Formula  Space group  Case  Functional  VBM depth below vacuum [eV]
Cd4HgSeTe4  Cm  (010) surface, 4.5 Å film  HISS  6.06